Calculated properties

HISS predicts that monoclinic Ca-In-Bi compound CaIn3Bi2(110) surface [C2/c, no. 15] (11.2 Å film) has a vacuum work function of 4.32 eV.

GGA-PBEsol gives a neutral vacancy on the Al sublattice (site 2 of 2) in monoclinic Ga6Al2NP7 [Cm, no. 8] (48-atom cell, from the pure elements) (remark: doubtful) an E_f of 4.53 eV.

SOGGA predicts that NaRhS2 [P-3m1] has a mean atomic volume of 17.4 Å³ per atom.

HSE06 hybrid DFT predicts that a slab cut parallel to the (010) plane of Ti-Co-Ni-Al compound TiCoNi2Al2 (about 12 Å thick (on the ordered crystal's own axes)) has a computed Eg of 0.00 eV.

r2SCAN+rVV10 predicts that the (11-20) surface of FePt2Au [R-3m] (8.3 Å film) (remark: doubtful: it includes the strain energy of another functional's geometry) has a surface energy σ of 2.18 J/m^2.

GGA-PBEsol predicts that orthorhombic manganese nickel germanide (Mn2Ni5Ge) [Pbam, no. 55] has a DOS within ~0.4 eV of EF of 0.604 states/eV per atom, a degree of spin polarisation around EF of -15.56 % and a maximum local spin moment of 3.318 μB.

mBEEF gives a slab cut parallel to the (11-20) plane of palladium tin selenide (PdSnSe2) (about 8 Å thick (on the ordered crystal's own axes)) a vacuum work function of 4.64 eV.

vdW-DF-cx predicts that a slab cut parallel to the (0001) plane of Mg-La compound Mg3La (about 8 Å thick, with Ca for the outermost La) has a vacuum work function of 2.60 eV.

HSEsol predicts that trigonal lithium titanium fluoride (Li2TiF6) [P-31m, no. 162] (remark: doubtful) has a hole effective mass mh* harmonically averaged over directions of 2.082 m_e.

GGA-PBEsol predicts that a neutral Mg vacancy in Mg2WRh3 [P4/mmm] (24-atom cell) has a DOS within ~0.4 eV of EF of 0.725 states/eV per atom.

GGA-PBEsol predicts that a neutral interstitial Li atom in trigonal RbGeSbBr6 [P312, no. 149] (27-atom cell) (remark: doubtful: the cell's symmetry or starting geometry may have kept it from a lower structure) has a maximum local spin moment of 0.367 μB.

BEEF-vdW predicts that a (101) film of GdCo2B2 (about 10 Å thick) has a vacuum work function of 4.93 eV.

r2SCAN+D3(BJ)-ATM gives a neutral Hf vacancy in HfTiSi2O8 [C222] (48-atom cell) a net spin magnetisation per cell of 4 μB and a maximum local spin moment of 0.954 μB.

GGA-PBEsol predicts that a neutral Sr-on-La antisite in tetragonal strontium lanthanum germanide (SrLaGe4) [I-4m2, no. 119] (30-atom cell) has a DOS within ~0.4 eV of EF of 0.380 states/eV per atom.

r2SCAN meta-GGA predicts that hexagonal La6Pt4NiAuIn6 [P-62m, no. 189] has a heat of formation of -0.98 eV/atom.

BEEF-vdW gives a neutral vacancy on the Ag sublattice (next to 8 Ag, 2 Al and 2 Cu) in orthorhombic Ag-Cu-Al compound Ag6Cu5Al [Amm2, no. 38] (36-atom cell, from the pure elements) (remark: doubtful: it includes the strain energy of another functional's geometry) an E_f of 0.05 eV.

HSE06 hybrid DFT gives monoclinic W-Ir-Co compound WIr3Co2(110) surface [C2/m, no. 12] (10.1 Å film) a vacuum work function of 4.64 eV.

r2SCAN meta-GGA gives substitutional In on the Mg site in tetragonal Ca-Mg-Au compound CaMg2Au2 [I4/mmm, no. 139] (1 in 10) a DOS within ~0.4 eV of EF of 0.422 states/eV per atom.

PET-OMat-S (machine-learned potential) gives substitutional K on the Rb site in orthorhombic rubidium tin bromide (RbSn2Br5) [Fmmm, no. 69] (1 in 4) a substitution energy E_sub of 0.12 eV.

GAM predicts that orthorhombic titanium gallium nitride (Ti4GaN2) [Cmcm, no. 63] has a DOS within ~0.4 eV of EF of 0.487 states/eV per atom.

HSE06 hybrid DFT gives a neutral Al-on-Ag antisite (site 1 of 2) in rhombohedral Ag-Al compound Ag4Al3 [R3, no. 146] (28-atom cell) a DOS within ~0.4 eV of EF of 0.276 states/eV per atom.

SevenNet-l3i5 (machine-learned potential) predicts that the (010) facet of monoclinic iron bismuth fluoride (FeBi2F8) [C2/m, no. 12] (11.0 Å film) has a surface energy σ of 0.34 J/m^2.

r2SCAN meta-GGA gives substitutional Nb on the Ti site in monoclinic K2TiBr4I2 [C2/m, no. 12] (1 in 4) a net spin magnetisation per cell of 1 μB and a maximum local spin moment of 0.759 μB.

HSE06 hybrid DFT predicts that a neutral Bi interstitial in tetragonal Ca-La-Bi compound CaLa2Bi9 [P4/mmm, no. 123] (24-atom cell, from the pure elements) (remark: doubtful: it includes the strain energy of another functional's geometry) has an E_f of 1.34 eV.

GGA-PBEsol predicts that a neutral Mn vacancy in CeMnSi [P4/nmm] (24-atom cell) has a DOS within ~0.4 eV of EF of 2.262 states/eV per atom.

r2SCAN+D3(BJ) predicts that Zn substituting for Mg in Ca3MgO4 [Pmmm] (1 in 4) has a computed max. energy gap near EF of 4.354 eV and a computed energy gap between occupied and unoccupied states of 4.354 eV.

GGA-PBEsol predicts that Sr5S4Se [C2/m] has a lowest zone-center optical phonon frequency (negative if imaginary) of 78.41 1/cm.

HSE03 predicts that a two-dimensional structure of monoclinic Hf2TaS3Te3 [Cm, no. 8] (2 layers) (remark: doubtful) has a vacuum work function of 4.68 eV.

HSE06 hybrid DFT gives cubic strontium calcium ruthenium hydride (SrCaRuH6) [F-43m, no. 216] a Debye temperature ΘD from the average sound velocity of 463.0 K.

GGA-PBEsol gives the (010) facet of monoclinic hafnium niobium titanium carbide (HfNbTi2C4) [Cm, no. 8] (6.3 Å film) a vacuum work function of 3.61 eV.

r2SCAN meta-GGA gives orthorhombic hafnium bismuth antimonide (HfBi2Sb) [Cmc21, no. 36] a DOS within ~0.4 eV of EF of 0.462 states/eV per atom, an isotropic shear modulus μ (Hill approximation) of 35.13 GPa, a Young's modulus E in the Hill approximation of 90.26 GPa, an alloy formation enthalpy from the Cmcm parent compounds HfBi3 and HfSb3 of -0.209 meV/atom, a VRH Poisson's ratio of 0.285 and a longitudinal wave velocity of the polycrystalline aggregate of 3.241 km/s.

DFT-LDA predicts that a sheet of MnS6F2 [C2/m] (2 layers) (remark: not the ground state) has a maximum local spin moment of 4.346 μB.